Calculated properties

[PET-OMAD-S (machine-learned potential)] Au2In2Sn [P-3m1]: lowest zone-centre optic mode frequency (negative when imaginary) = 48.66 cm-1
[SevenNet-0 (machine-learned potential)] MnFeCo20Cu2 [Amm2]: lowest zone-centre optic mode frequency (negative when imaginary) = 32.67 cm-1
[MACE-MPA-0 (machine-learned potential)] Gd2CoAl4Sn2 [I4/mmm, No. 139]: lowest zone-centre optic mode frequency (negative when imaginary) = 56.34 cm-1
[DFT (PBEsol)] CaPt2AlGa [P4/nmm, No. 129]: lowest zone-centre optic mode frequency (negative when imaginary) = 51.93 cm-1